Computed values

## p(2×2)-O/Ir(111) (0.25 ML, fcc hollow), C atom (bonded to 3 H and Si; C-Si 1.86 Å; one of 3 alike) of intact adsorbed SiMe4, surface coverage 0.98 nm⁻²
RPBE ΔSCF on r²SCAN+rVV10 geometries results
remark: its lab check passed, but had no case like this; the hole is probably overscreened in this small cell
C 1s BE (vs. EF, one-point calibration to experiment): 283.69 eV

## silanol-terminated SiO2 (α-cristobalite, (101) face) with 4.9 single ≡Si–OH sites per nm², C atom (in C2HO3Ru; bonded to O and Ru; one of 2 alike) of the adsorbed product of the step O-Ru(C5H5)(CO)2* + H2O → O-Ru(OH)(CO)2* + CpH (earlier: RuCpEt(CO)2 binds at O-H and loses Et as C2H6), surface coverage 0.61 nm⁻²
HSE06 ΔSCF on r²SCAN+rVV10 geometries results
remark: its lab check passed, but had no case like this; the product may have lower forms; less sure, as electrons probably drifted into a level that the hole pulls down
C 1s binding energy (referenced to the vacuum level of the adsorbate-free surface, calibrated to one measured line): 294.64 eV